GaAlAs2 in R3m, (11-20) surface, 10.0 Å film by DFT-HSE06 → electron affinity 4.16 eV
HgIn in R-3m, (11-20) surface, 5.6 Å film by DFT-PBE → density of states within about 0.2 eV of the Fermi level 0.524 states/eV per atom
Co2 Mn2 N1 in Cmmm, C_N, 1 in 5 by DFT-PBEsol → density of states within about 0.4 eV of the Fermi level 0.867 states/eV per atom, spin polarisation near the Fermi level 17.66 %, net spin moment of the cell 32.5 μB, largest spin moment on one atom 2.072 μB
Sb2S3 in C2/m, neutral Sb vacancy (5-fold site), 30-atom cell, Sb-rich by PBE+D3 (remark: doubtful: it includes the strain energy of another functional's geometry) → formation energy 1.59 eV
huebnerite manganese tungstate(001) surface, 5.0 Å film by DFT-PBEsol → magnetic moment 0.83 μB per atom
Mn1 Te2 Zn1 in P312 by SevenNet-l3i5 (machine-learned potential) (remark: not the ground state) → bulk modulus 45 GPa
HfS2 (hafnium disulfide), V_S^0 in a sheet, 36-atom cell, Hf-rich by DFT-PBEsol → formation energy -0.22 eV
YNbO4 (yttrium niobate) in P2/c, Mo_Nb, 1 in 4 by DFT-PBEsol → net spin moment of the cell 1 μB, largest spin moment on one atom 0.732 μB
TaNb3 in Fm-3m by WC → density of states within about 0.4 eV of the Fermi level 1.385 states/eV per atom
CsCrS2 in R-3m, (11-20) surface, 5.5 Å film by DFT-PBEsol → largest spin moment on one atom 2.771 μB
Mo4S6TeSe in Cm, neutral Mo vacancy (site 4 of 4), 24-atom cell by r2SCAN+D3(BJ) → computed gap between filled and empty levels 0.000 eV
ordered Sn0.25Si0.75(100) surface in P2/m, 11.4 Å film, hydrogen-capped by DFT (LDA) (remark: doubtful: it includes the strain energy of another functional's geometry) → surface energy relative to the bulk and H2 molecules 0.130 J/m²
Ag1 P2 S6 Sc1 in P-31c, two-dimensional crystal, 1 layer by DFT (LDA) → cleavage energy 0.22 J/m²
ZrSSe in P3m1, sheet, 5 layers by DFT-r2SCAN (remark: doubtful) → ionization energy 5.95 eV
ScAl2InO6 in R3, neutral Al vacancy (site 2 of 2), 40-atom cell by RPBE → net spin moment of the cell 2.999 μB, largest spin moment on one atom 0.422 μB
MnP-type platinum silicide(001) surface, 11.9 Å film by DFT-PBEsol → density of states within about 0.2 eV of the Fermi level 0.297 states/eV per atom